1. nickel monosilicide (NiSi) [Pnma], MnP-type structure, axes b < a < c, in shear on (010) along [001], other stresses relaxed: r²SCAN change in volume when sheared to 1.4% strain 0.0 %, change in volume when sheared to 3.5% strain 0.1 %, change in volume when sheared to 7% strain 0.3 %, change in volume when sheared to 8.8% strain 0.6 %, change in volume when sheared to 10.5% strain 0.9 %, change in volume when sheared to 11.2% strain 1.1 %
2. gas-phase abstraction pathway from Ni(dmap)2 + H to Ni(CH3N(CH3)CHCH(CH3)O)(dmap) + H2, dmap: 1-dimethylamino-2-propoxide: ωB97M-V//ωB97X-D3(BJ) (ωB97X-V for some structures) (remark: this method missed its lab check on transition metals' reaction enthalpies; spin-contaminated) ΔH_rxn at 298 K -42.0 kJ mol⁻¹, ΔGr at 1 bar and 100 °C -62.4 kJ mol⁻¹, ΔGr at 1 bar and 200 °C -67.5 kJ mol⁻¹, ΔGr at 1 bar and 300 °C -72.6 kJ mol⁻¹, ΔGr at 1 bar and 400 °C -77.6 kJ mol⁻¹
3. amorphous In-Sc-O (In:Sc = 5:1): HISS (remark: a learned potential made the glass; not checked against measurements; larger cells give narrower gaps) calculated band gap counting localized tail states as band states 3.31 eV
4. gaseous SiH2Ph, name: dihydrido(phenyl)silicon: ωB97M-V//ωB97X-D3(BJ) (remark: not checked against measurements) ionization energy without geometry relaxation 7.41 eV, AIE 6.67 eV, E(neutral) − E(anion) with both at the neutral equilibrium geometry 1.04 eV, EA_adiab 1.53 eV, anion VDE 1.97 eV
5. osmium (Os) [P6_3/mmc]: RPBE + Boltzmann transport with electron-phonon scattering electrical resistivity due to phonon scattering at 295 K, current along a 9.03 uOhm cm, electron-phonon resistivity at 295 K along [001] 6.10 uOhm cm, phonon-limited electrical resistivity at 295 K from the direction-averaged conductivity 7.79 uOhm cm, electron mean free path λ at 295 K, from the ρλ product and the phonon-limited resistivity 7.29 nm
6. initially bare C-type (bixbyite) Y2O3(111) after HCl adsorption to a surface coverage of 6.2 per square nanometer, 1.94 nm² cell: r2SCAN+rVV10 (remark: a rebuilt layer, which a real surface needn't reach) HOMO level of the slab's upper half relative to vacuum -7.08 eV, LUMO level of the upper half of the slab relative to vacuum -2.52 eV
7. zinc-blende GeSi, H interstitial defect, ordered model, charge -1, no free-carrier scattering, 1e20 defects/cm³, 300 K, relaxation-time approximation: HSE06 (partly with r2SCAN force constants) + T-matrix and Boltzmann transport (remark: the same calculation in r2SCAN missed its lab check on dopants that give free carriers; from a small supercell, whose images affect the defect strongly; the real, disordered material conducts heat much less well) vibrational frequency below which modes carry 50% of the phonon heat flux 1.8 THz, MFP below which phonons contribute 50% of the lattice thermal conductivity 870 nm
8. Σ3 (77-2)//(1 1 10) asymmetric tilt boundary about [1-10] in body-centered cubic tantalum: LAK + Landauer transport (remark: the same calculation in r2SCAN missed its lab check) resistance-area product 0.640 fΩ m², mean reflection coefficient for electrons arriving from the (77-2) grain 50.7 %, mean reflection coefficient for electrons arriving from the (1 1 10) grain 52.3 %, area-normalised Landauer conductance, G/A 0.8042 ×10¹⁵ S/m²
9. amorphous In-Ga-Zn oxide (In:Ga:Zn = 5:1:6): r²SCAN (remark: a learned potential made the glass) average coordination number of O 3.77
10. phenol adsorbed on α-cristobalite SiO2(101) with 4.9 single silanols per nm², coverage 0.61 per nm², intact: rev-vdW-DF2//r2SCAN+rVV10 (remark: the same calculation in r2SCAN+rVV10 missed its lab check) ΔE_ads (negative means binding) -0.82 eV
11. bcc W asymmetric Σ27 35.4° (1 -4 1)/(-11 -4 5) grain boundary with interstitial O, site ranked 2 of 88 from the most stable by a learned potential, 0.78 solute atoms per nm²: PBEsol (remark: not checked against measurements; the solute changed the boundary's structure) segregation energy vs. lowest-energy bulk site in W (E_seg < 0: bound) -3.21 eV
12. amorphous InGaZnO4 of low density (4.75 g/cm³), Ga atom (bonded to 4 O; 2.59 Å from the defect) at interstitial H (charge +1; as a hydroxyl; nearest metals Ga at 2.4 Å, Ga at 2.6 Å, Zn at 2.7 Å, Zn at 2.9 Å and In at 3.2 Å): HSE06 on r2SCAN geometries (remark: such values missed their lab check; a learned potential made the glass) C_Q (e²qQ/h) of ⁷¹Ga 15.5 MHz